Computed values

tetragonal SnMgAg2S4 [I-4, no. 82], silver monovacancy, crystallographic site 2c, frac. coords. [0, 0.5, 0.25] / HSE06 hybrid DFT (remark: further charges may be stable) / donor level (+/0) above Ev 0.11 eV / donor level (+/0) below Ec 1.82 eV / acceptor level (0/-) above Ev 0.14 eV / acceptor level (0/-) below Ec 1.79 eV
orthorhombic GaZn2O2N [Cmc2_1, no. 36], substitutional silicon impurity at the gallium site / HSE06 hybrid DFT / donor level (+/0) above Ev 2.61 eV / donor level (+/0) below Ec 0.03 eV
orthorhombic Ti2BaO5 [Pnma, no. 62], barium monovacancy / r2SCAN with HSE06 band edges / transition level (4+/3+) above Ev 0.20 eV / transition level (4+/3+) below Ec 4.34 eV / triple donor level (3+/2+) above Ev 1.02 eV / triple donor level (3+/2+) below Ec 3.52 eV / double donor level (2+/+) above Ev 1.46 eV / double donor level (2+/+) below Ec 3.07 eV
tetragonal SnMgCu2Te4 [I-42m, no. 121], copper-on-magnesium antisite defect / r2SCAN+rVV10 with HSE06 band edges / acceptor level (0/-) above Ev 0.12 eV / acceptor level (0/-) below Ec 0.82 eV
cubic TaInBa2O6 [Fm-3m, no. 225], substitutional nitrogen impurity at the oxygen site / r2SCAN with HSE06 band edges / triple donor level (3+/2+) above Ev 0.70 eV / triple donor level (3+/2+) below Ec 5.18 eV / double donor level (2+/+) above Ev 1.29 eV / double donor level (2+/+) below Ec 4.59 eV / donor level (+/0) above Ev 1.46 eV / donor level (+/0) below Ec 4.42 eV
orthorhombic MoO3 [Pna2_1, no. 33], native oxygen interstitial / HSE06 hybrid DFT / donor level (+/0) above Ev 1.84 eV / donor level (+/0) below Ec 1.24 eV / transition level (0/2-) above Ev 2.34 eV / transition level (0/2-) below Ec 0.74 eV
hexagonal Ca3SbBO3 [P6_3/mmc, no. 194], substitutional lithium impurity at the calcium site, Wyckoff position 4f (1/3, 2/3, 0.61) / r2SCAN with HSE06 band edges (remark: further charges may be stable) / acceptor level (0/-) above Ev 0.86 eV / acceptor level (0/-) below Ec 2.03 eV
Ca5MgTe6 [C2/m], Al on Mg's site / r2SCAN+rVV10 with HSE06 band edges / donor level (+/0) above Ev 1.29 eV / donor level (+/0) below Ec 1.08 eV / acceptor level (0/-) above Ev 1.67 eV / acceptor level (0/-) below Ec 0.70 eV
rhombohedral Hf7Ca2O16 [R-3, no. 148], substitutional niobium impurity at the hafnium site, site at 0 0 0, multiplicity 3, Wyckoff letter a / HSE06 hybrid DFT / donor level (+/0) above Ev 3.92 eV / donor level (+/0) below Ec 2.06 eV / triple acceptor level (2-/3-) above Ev 5.53 eV / triple acceptor level (2-/3-) below Ec 0.45 eV
stannite ZnCu2GeSe4 [I-42m, no. 121], substitutional aluminum impurity at the germanium site / r2SCAN with HSE06 band edges / acceptor level (0/-) above Ev 0.04 eV / acceptor level (0/-) below Ec 0.76 eV
orthorhombic RbTiO5P [Pna2_1, no. 33], substitutional fluorine impurity at the oxygen site, site at 0.22 0.55 0.68, multiplicity 4, Wyckoff letter a / r2SCAN with HSE06 band edges / donor level (+/0) above Ev 3.96 eV / donor level (+/0) below Ec 0.83 eV
cubic ordered Cd0.75Zn0.25S [P-43m, no. 215], substitutional nitrogen impurity at the sulfur site / r2SCAN with HSE06 band edges / triple donor level (3+/2+) above Ev 0.18 eV / triple donor level (3+/2+) below Ec 2.15 eV / acceptor level (0/-) above Ev 0.67 eV / acceptor level (0/-) below Ec 1.66 eV
monoclinic Zn3Se2S [Cc, no. 9], substitutional lithium impurity at the zinc site, site at 0 0.08 0, multiplicity 4, Wyckoff letter a / r2SCAN with HSE06 band edges / acceptor level (0/-) above Ev 0.09 eV / acceptor level (0/-) below Ec 2.59 eV
NaBS2 [R-3c], B on S's site, site 18e at 0.88 0 0.25 / DD-RSH-CAM / double acceptor level (-/2-) above Ev 4.05 eV / double acceptor level (-/2-) below Ec 0.59 eV
K-phase YSiO2N [C2/c, no. 15], nitrogen-on-silicon antisite defect, 8f (0.22, 0.46, 0.12) / HSE06 hybrid DFT (remark: further charges may be stable; By its imaginary polar vibration the perfect crystal would distort at 0 K, and these numbers are for the undistorted form) / transition level (+/-) above Ev 2.45 eV / transition level (+/-) below Ec 3.31 eV / double acceptor level (-/2-) above Ev 3.69 eV / double acceptor level (-/2-) below Ec 2.08 eV / triple acceptor level (2-/3-) above Ev 3.80 eV / triple acceptor level (2-/3-) below Ec 1.97 eV
alpha-quartz GeO2 [P3121], N on O's site / PBE0 (remark: the host may rearrange around N_O(+2)) / double donor level (2+/+) above Ev 1.54 eV